According to PBE, TiHf3C4 (Cmmm) has an average volume per atom of 12 Å³ per atom.